According to r²SCAN, NbRuCuAl [Pmmm] (+0.8% biaxial strain in the (001) plane) has a lattice constant a of 3.122 Å, a lattice constant b of 4.283 Å, a lattice constant c of 4.379 Å, a density of 8.070 g/cm³, a mean distance to the nearest neighbour of 2.650 Å and a shortest distance from Al to its first shell of neighbours of 2.650 Å.